{"formula": "perovskite (KTaO3)_8 containing 4 substitutional Nb at Ta positions", "case": "1 SQS, stress = 0, SG Cc, pseudocubic a ≤ b ≤ c", "xc": "r2SCAN+rVV10", "remark": "not checked against measurements; includes local shifts around the defects", "mean polar off-centring of tantalum along the a axis [Å]": 0.045, "b component of the average Ta polar displacement [Å]": 0.045, "average Ta polar off-centering along c [Å]": 0.045}